Computed values

Formula & Symmetry & Case & Method & Remark & Result \\
\hline
MoSeS & P-3m1 & -1.5% uniaxial strain along [11-20] & rev-vdW-DF2 & - & volume 19.0 A^3/atom \\
Cd5Ge3O8 & Cm & - & rVV10 & - & ΔE_f -1.03 eV/atom \\
ThPd2H2 & P6/mmm & - & DFT-PBEsol & - & volume 13.2 A^3/atom \\
double perovskite Cs2AgInBr6 & Fm-3m & - & DFT-PBEsol & doubtful & Hill shear modulus 7.08 GPa; modulus of elasticity (Hill average) 19.62 GPa; C11 34.55 GPa; C12 25.76 GPa; C44 9.74 GPa; Poisson's ratio (Hill) 0.386 \\
Bi2Te & P-3m1 & - & DFT-PBE & doubtful & electronic density of states near the Fermi level (within about 0.4 eV) 0.531 states/eV per atom \\
Co2Pt3Ni & C2/m & -0.5% biaxial strain in the (001) plane & DFT-PBEsol & - & longest Co–X distance (X = first-shell neighbor) 2.731 angstrom; ε_⊥ (normal to the (001) plane) 0.508 % \\
zinc blende InAs & - & +1.8% shear strain between [001] and [110] & DFT (LDA) & - & E_strained − E_unstrained 0.970 meV per atom; shearing stress 0.646 GPa \\
ordered Cd0.6Zn0.4S & I4/mmm & on the lattice of Mg3Zn2S5 & DFT-PBEsol & without LO-TO splitting & highest phonon wavenumber at q = 0 (without LO–TO splitting) 325 cm-1 \\
AuBNBr & P3m1 & on the lattice of AuBNCl & AM05 & doubtful & electronic density of states near the Fermi level (within about 0.2 eV) 0.252 states/eV per atom \\
rock salt GdBi & - & +1.6% biaxial strain in the (111) plane, other dimensions held & DFT-PBEsol & doubtful: the average over energy may be far from the value at the Fermi level itself, and can even change the other way & electronic density of states near the Fermi level (within about 0.2 eV) 0.238 states/eV per atom; mean Fermi speed 3.097 10⁵ m/s; spin polarization around the Fermi energy -29.06 % \\
Cu2Al3 & P-3m1 & - & DFT-r2SCAN & without LO-TO splitting & highest phonon wavenumber at q = 0 (without LO–TO splitting) 360 cm-1 \\
MgZnSi2N4 & Pc & - & RPBE & - & electron effective mass m* 0.34 mₑ \\
CdZnS2 & P3m1 & - & PBEsol+D3 & - & directionally averaged hole effective mass (harmonic mean) 0.394 mₑ; Hill shear modulus 23.34 GPa; modulus of elasticity (Hill average) 63.62 GPa; C11 105.7 GPa; C12 61.87 GPa \\
Mg2HgZnTe4 & Cm & - & DFT-PBEsol & - & volume 32.3 A^3/atom \\
HfZrTi2O8 & C222 & +1.5% biaxial strain in the (001) plane & B3LYP & - & computed direct gap E_g,dir 4.068 eV \\
Ge5SSe2Te2 & Cm & -1.5% biaxial strain in the (001) plane & PET-OMAD-S (machine-learned potential) & - & E_strained − E_unstrained 1.992 meV per atom; average in-plane stress (tensile positive) -0.904 GPa \\
ordered Ta0.8Nb0.2N & Amm2 & -1% biaxial strain in the (001) plane & CHGNet 0.3.0 (machine-learned potential) & - & volume 10.9 A^3/atom \\
Hf3TiCN3 & I4mm & - & DFT-PBE & - & ΔE_f -1.53 eV/atom \\
Ga8Te3Se3S2 & P3m1 & - & r2SCAN+D4 & - & computed band gap 0.60 eV \\
ZrNbGeSi & R3m & - & PET-OMat-S (machine-learned potential) & - & K_0 126 GPa \\
Sn4Ge4Te9S3 & P1 & - & HSE06@PBE & - & computed band gap 0.75 eV \\
SiC7 & P-43m & +1.6% biaxial strain in the (001) plane & MEAM (force field) & - & minimum optical phonon frequency ω_min at the Γ point (imaginary modes negative) 507.1 cm-1 \\
Mn2BiCl & P-6m2 & - & DFT-PBEsol & - & net magnetization 0.00 μB per atom \\
Hf3Ta2NbC6 & C2/m & +2% biaxial strain in the (001) plane & DFT-PBE & - & unit-cell parameter a 17.06 angstrom; lattice parameter b 3.280 angstrom; lattice constant c 5.546 angstrom; ρ_calc 12.10 g/cc; average nearest-neighbour interatomic distance 2.279 angstrom; shortest Hf nearest-neighbour distance 2.316 angstrom \\